DFT results

1. Si₀.₅Ge₀.₅(100)-(2×1) with its dimer atoms each bearing one H, etch step (*Ge)(*Si)SiF2 + HF(g) → (*Si)SiF3 + *GeH (HF breaking the Si-Ge back bond; once the site has reacted with 1 HF), initial bond lengths of one Si at the site: Si–F 1.60 and 1.60 Å, Si–Si 2.35 Å, Si–Ge 2.38 Å, 1.22 nm² surface cell: r²SCAN+rVV10 (remark: this method missed its lab check on barriers; one random arrangement of the alloy) activation energy from the adsorbed state 1.32 eV, apparent activation barrier relative to the separated reactants 1.12 eV, transition-state energy relative to the final state, E_TS − E_FS 2.24 eV, highest overall barrier between any state and a later state on the energy profile 1.32 eV
2. amorphous SiO2 with 4.1 OH per nm², etch step (*O)2SiF2 + H2S(g) → (*O)SiF2(SH) + *OH (H2S breaking the Si-O back bond; once the site has reacted with 1 HF), at the Si that starts bonded to F at 1.57, F at 1.58, O at 1.60 and O at 1.61 Å, whose 1.61 Å bond breaks, 1.45 nm² cell: RPBE//r²SCAN+rVV10 (remark: r2SCAN+rVV10 missed its lab check on barriers; one patch of a glass that a learned potential made; one site of one small amorphous model; the surface is metastable, as it has a lower form) activation energy from the adsorbed state 1.83 eV, transition state energy E_TS referenced to the free reactants 1.73 eV, back-reaction barrier 1.32 eV
3. bare TiN(100), reaction phenol → OPh* + H* (by O-H scission, with the H going to the surface's N), 1.16 nm² cell: optB88-vdW//r²SCAN+rVV10 (remark: r2SCAN+rVV10 missed its lab check on barriers) activation barrier from the adsorbed state 0.19 eV, ΔE_TS (vs. separated reactants) -0.89 eV
4. clean Pt(111) slab, etch step SF6(g) → 3 F (each on 1 Pt) + SF3 (near the surface, with no covalent bond to it), where the SF3 is held as a cation (SF6 breaking its S-F bond), surface area of 1.07 nm² per cell: rev-vdW-DF2//r²SCAN+rVV10 (remark: not checked against measurements; a structure isn't fully relaxed; its electronic state is in doubt) activation energy from the adsorbed state 0.88 eV, apparent activation barrier relative to the separated reactants 0.69 eV, transition-state energy relative to the final state, E_TS − E_FS 1.12 eV, highest overall barrier between any state and a later state on the energy profile 0.88 eV
5. OH-terminated amorphous HfO₂ (6.7 groups/nm²) bearing Ru(dmbd)(CO)₂* formed from Ru(dmbd)(CO)₃ by CO elimination, reaction Ru(dmbd)(CO)2* + H2 → RuH(CO)2(dmbd·H)* (and then RuC8H12O2 leaves to the gas), A = 1.19 nm² per cell: ωB97M-V//r²SCAN+rVV10 (remark: not checked against measurements; one patch of a glass that a learned potential made; the precursor's own reaction is doubtful; the saddle may be that of another motion) activation barrier from the adsorbed state 1.06 eV, ΔE_TS (vs. separated reactants) 0.96 eV
6. Si(100)-(2×1) slab fully H-capped at the dimers, one H per dimer atom, etch step (*Ge)(*Si)(*SiH)SiH + HCl(g) → (*Ge)(*SiH)SiHCl + *SiH (HCl breaking the Si-Si back bond; Ge in place of one of the site's Si neighbours), surface area of 1.18 nm² per cell: r²SCAN+rVV10 (remark: this method missed its lab check on barriers; a higher saddle may lie on the way; other bonds change too) activation energy from the adsorbed state 1.50 eV, apparent activation barrier relative to the separated reactants 1.33 eV, transition-state energy relative to the final state, E_TS − E_FS 1.58 eV, highest overall barrier between any state and a later state on the energy profile 1.50 eV
7. otherwise Cl-saturated Ge(001)(2×1), reaction H* + H* → H2(g) (recombinative desorption) at the two atoms of one dimer (Ge-H and Ge-H), A = 2.56 nm² per surface cell: rev-vdW-DF2//r²SCAN+rVV10 (remark: r2SCAN+rVV10 missed its lab check on barriers) E_a 1.85 eV, reverse activation energy from the adsorbed products 1.01 eV
8. clean amorphous InGaZnO₄ surface, etch step (*F)2(*O)2(*OH)Zn → the surface without it + ZnF2(g) (ZnF2 leaving; once the site has reacted with 2 HF), surface area of 1.16 nm² per cell: r²SCAN+rVV10 (remark: not checked against measurements; one patch of a glass that a learned potential made; other bonds change too; the products lie above the transition state; the saddle covers only part of the step) E_a 1.12 eV, effective activation energy E_a,eff (largest uphill climb from any state to a later one, desorption included) 3.05 eV